* Ta4FeC2 [Cmcm]: DFT (r2SCAN) NN Ta–C separation 2.17 Å, NN Ta–Fe separation 2.49 Å